Computed values

r2SCAN+rVV10 run on hydroxylated β-Ga2O3(010) surface (5.8 terminal OH nm⁻², 5.8 bridging OH nm⁻²), reaction O-H* + O-GaCl2* → (O)2GaCl* + HCl (later ligand exchange; following O-H* + GaCl3 → O-GaCl2* + HCl; the grafted Ga is bonded to one O and two OH of the surface), 1.37 nm² surface cell (remark: the saddle may be that of another motion) finished: ZPE correction to the barrier = -0.11 eV
r2SCAN+rVV10 run on amorphous SiO2 with an OH coverage of 4.1 nm⁻², etch step (*O)2Si(OH)2 + HF(g) + NH3(g) → (*O)2SiF(OH) + H2O(g) + NH3(g) (HF replacing OH, with NH3 as the proton's relay), initial Si site coordination: 4 O at 1.60/1.63/1.64/1.64 Å, A_cell = 1.45 nm² (remark: one patch of a glass that a learned potential made; one site of one small amorphous model; the surface is metastable, as it has a lower form) finished: zero-point energy correction to the activation barrier, relative to the adsorbed state = 0.04 eV, ZPE(TS) − ZPE(separated reactants) = 0.21 eV, zero-point energy correction to the reaction energy, from separated reactants to separated products = 0.00 eV
r2SCAN+rVV10 run on Si0.5Ge0.5(100)-(2×1), with one Cl on each dimer atom, etch step H(g) → H (on the site's neighbour Si), with the surface's Ge-Si parted (the first reaction of H• near the Ge-Si back bond of (*Si)2(*SiCl)GeCl), near the site: one Si that starts bonded to Si at 2.34, Ge at 2.39, Ge at 2.40 and Ge at 2.40 Å, 1.22 nm² cell (remark: one random arrangement of the alloy; the saddle may be that of another motion) finished: ΔZPE‡ (relative to the adsorbed state) = 0.01 eV, ZPE correction to ETS (referenced to the separated reactants) = 0.04 eV
r2SCAN+rVV10 run on bare TiN(100), etch step O2(g) → 2 O (each on 1 Ti) (O2 breaking its O-O bond), 1.16 nm² cell finished: zero-point energy correction to the activation barrier, relative to the adsorbed state = -0.05 eV, ZPE(TS) − ZPE(separated reactants) = 0.01 eV, ΔZPE of adsorption before reaction = 0.06 eV, difference in zero-point vibrational energy between the product and the separated reactants = 0.06 eV
r2SCAN+rVV10 run on hydroxylated monoclinic HfO2(-111), with 2.3 terminal OH and 2.3 bridging OH per nm², reaction O-AlMe(OiPr)* + H2O → O-Al(OH)(OiPr)* + CH4 (co-reactant's ligand exchange; following O-H* + AlMe2(OiPr) → O-AlMe(OiPr)* + CH4; the grafted Al is bonded to one O and one OH of the surface), 1.31 nm² cell finished: ΔZPE‡ (transition state minus adsorbed state) = -0.11 eV, zero-point correction to ETS, with the separated reactants as the zero of energy = 0.01 eV, zero-point correction to E_ads before reaction = 0.12 eV, zero-point energy correction to the reaction energy from the separated reactants to the separated products = 0.04 eV
r2SCAN+rVV10 run on amorphous Si3N4 with 4.3 F and 4.3 NH per nm², etch step (*N)2(*NH)SiF + HF(g) + HF(g) → (*N)(*NH)SiF2 + *NH + HF(g) (HF breaking the Si-N back bond (to *N), with a second HF as the proton's relay), at the Si that starts bonded to F at 1.59, N at 1.69, N at 1.80 and N at 1.84 Å, whose 1.80 Å bond breaks, 1.16 nm² cell (remark: one patch of a glass that a learned potential made; one site of one small amorphous model; the surface is metastable, as it has a lower form) finished: ΔZPE‡ (relative to the adsorbed state) = -0.05 eV, ZPE correction to ETS (referenced to the separated reactants) = 0.10 eV, zero-point energy correction to the co-adsorption energy of the two reactant molecules = 0.15 eV
r2SCAN+rVV10 run on hydroxylated α-Al2O3(0001) with 15.3 bridging OH/nm², reaction O-H* + Mn(iPr-amd)2 → O-Mn(iPr-amd)* + HiPr-amd (first ligand exchange; iPr-amd = N,N'-diisopropylacetamidinato), 1.37 nm² surface cell (remark: crowded by its periodic images) finished: ΔZPE‡ (transition state minus adsorbed state) = -0.11 eV, zero-point correction to ETS, with the separated reactants as the zero of energy = -0.15 eV
r2SCAN+rVV10 run on hydroxylated bixbyite In2O3(111), with 3.4 bridging OH per nm², reaction O-H* + InMe2(dmp) → O-InMe(dmp)* + CH4 (first ligand exchange; dmp = 3-dimethylaminopropyl), 1.78 nm² cell finished: ΔZPE‡ (transition state minus adsorbed state) = -0.13 eV, zero-point correction to ETS, with the separated reactants as the zero of energy = -0.12 eV, zero-point energy correction to the reaction energy from the separated reactants to the separated products = -0.04 eV
r2SCAN+rVV10 run on rutile SnO2(110) fluorinated to a coverage of 9.3 F atoms/nm², ligand transfer F* + Si(CH3)4 → CH3* + SiF(CH3)3, which hands CH3 to a top Sn atom (originally bonded to 5 O and 1 F), 1.29 nm² surface cell (remark: sensitive to the slab's thickness) finished: zero-point energy correction to the activation barrier, relative to the adsorbed state = 0.02 eV, ZPE(TS) − ZPE(separated reactants) = 0.00 eV, ΔZPE of adsorption before reaction = -0.02 eV
r2SCAN+rVV10 run on otherwise uncovered germanium (001) surface with 2×1 periodicity, reaction SnH2* → Sn* + H2(g) (elimination from an adsorbed fragment; the group's H leaves with one of its own H atoms) bridging the two atoms of one dimer (Ge and Ge), 2.56 nm² surface cell (remark: the surface rearranged as it relaxed) finished: zero-point correction to the activation barrier, from the start of the path = -0.04 eV, ΔE_ZPE of the reaction, with the products at infinite separation = -0.08 eV
r2SCAN+rVV10 run on (110)-oriented W surface carrying 50% of a monolayer of O in threefold hollows with 2×1 ordering, reaction WF6 → WF5* + F* (dissociative adsorption), 1.13 nm² surface cell (remark: a structure isn't fully relaxed; the saddle covers only part of the step; the saddle may be that of another motion) finished: ΔZPE‡ (transition state minus adsorbed state) = 0.02 eV, zero-point correction to ETS, with the separated reactants as the zero of energy = 0.00 eV
r2SCAN+rVV10 run on clean RuO2(110) surface, etch step *OH + *OH → *O + H2O(g) (H2O forming from OH and a neighbouring OH; once the site has reacted with 2 HBr), 1.18 nm² surface cell (remark: r2SCAN+rVV10's magnetism here may be an artefact; the initial surface may have a lower form) finished: ΔZPE of the barrier = -0.16 eV, ZPE(separated products) − ZPE(reactants) = -0.15 eV
r2SCAN+rVV10 run on α-AlF3(01-12), six-coordinated site, ligand transfer F* + SOCl2 → Cl* + SOFCl, which hands Cl to a top Al atom (originally bonded to 6 F), 1.92 nm² surface cell (remark: the saddle may be that of another motion) finished: zero-point energy correction to the activation barrier, relative to the adsorbed state = -0.02 eV, ZPE(TS) − ZPE(separated reactants) = 0.03 eV
r2SCAN+rVV10 run on θ-TaN(0001)-Ta termination, clean, etch step CH3Cl(g) → CH3 (on 3 Ta) + Cl (on 3 Ta) (CH3Cl breaking its C-Cl bond), 0.89 nm² surface cell (remark: its electronic state is in doubt; the surface is metastable, as it has a lower form) finished: zero-point energy correction to the activation barrier, relative to the adsorbed state = -0.05 eV, ZPE(TS) − ZPE(separated reactants) = -0.05 eV, ΔZPE of adsorption before reaction = -0.01 eV, difference in zero-point vibrational energy between the product and the separated reactants = -0.07 eV
r2SCAN+rVV10 run on otherwise bare GaAs(110), reaction CH3* + H* → CH4(g) (recombinative desorption) at two bonded surface atoms (Ga-CH3 and Sb-H), 1.35 nm² surface cell finished: ZPE correction to the barrier = -0.05 eV, ΔE_ZPE of the reaction, with the products at infinite separation = 0.06 eV
r2SCAN+rVV10 run on otherwise H-terminated diamond (110) surface, reaction Br* + H* → HBr(g) (recombinative desorption) at two bonded surface atoms (C-Br and C-H), 1.07 nm² surface cell (remark: the saddle covers only part of the step; the saddle may be that of another motion; the surface rearranged as it relaxed) finished: ZPE correction to the barrier = -0.22 eV